Compound  Symmetry  Case  Functional  Remark  Result  measured
trigonal PbGeSeO6  P312, #149  -  MACE-MPA-0 (machine-learned potential)  -  Voigt–Reuss–Hill shear modulus 47.60 GPa; Young's modulus E in the Hill approximation 123.6 GPa; second-order elastic constant C11 228.3 GPa; second-order elastic constant C12 99.71 GPa; second-order elastic constant C13 51.14 GPa; second-order elastic constant C33 123.0 GPa  -
tetragonal AgSbH6  P4/mmm, #123  ordered, space group P4/mmm, 67% unlike pairs  MS2  doubtful: it includes the strain energy of another functional's geometry  energy difference ΔE with respect to the Fm-3m ordered configuration 39.57 meV per atom  -
cubic Sr2MnTaO6  Fm-3m, #225  -  PBEsol  -  calculated electronic band gap 0.00 eV  -
orthorhombic Cr5Co  Cmmm, #65  -  r2SCAN  doubtful  magnetization M 0.52 μB/atom  -
cubic TiFeCoGe  F-43m, #216  -  r²SCAN+rVV10  -  E_f -0.39 eV/atom  -
monoclinic In3Ga4SbAs6  Cm, #8  +1% biaxial strain parallel to (001)  GFN1-xTB (tight binding)  -  strain energy Es 1.526 meV per atom; average in-plane normal stress (+ tensile, − compressive) 0.975 GPa  -
Ga4B3N7  R3m  -  HSE06  -  second-order elastic constant C33 652.9 GPa; second-order elastic constant C44 118.5 GPa; ν (Hill average) 0.306; empirically estimated Vickers hardness 16.50 GPa; polycrystalline longitudinal elastic wave velocity vl 8.502 km/s; transverse sound velocity vt of the polycrystalline aggregate 4.492 km/s  -
monoclinic InPd4BiSb2  Cc, #9  -  r2SCAN  -  electronic density of states near the Fermi level (within about 0.4 eV) 0.432 states/eV per atom; energy difference ΔE with respect to the Imm2 ordered configuration -11.30 meV per atom  -
rhombohedral Y3BiO6  R-3, #148  -  PBEsol  -  E_f -3.03 eV/atom  -
tetragonal ZrNbMo2Cr4C4  I4mm, #107  -  r²SCAN+SOC  -  electronic density of states near the Fermi level (within about 0.4 eV) 0.605 states/eV per atom  -
Hf2TiGe2  P4/mbm  -  PBEsol  -  lowest zone-centre optic mode frequency (negative when imaginary) 86.97 cm⁻¹  -
C40 CrSi2  -  +1% axial strain along [0001] at fixed cross-section  GW (G0W0 from PBE)  -  calculated electronic band gap 0.52 eV  unstrained CrSi2 (C40, P6222): band gap 0.35 eV (thermal gap, resistivity and Hall effect)